Computed values

At the GGA-PBEsol level, the Ga₃N₂As (100) surface (space group #44) (6.9 Å thick) shows a calculated band-gap energy of 1.30 eV.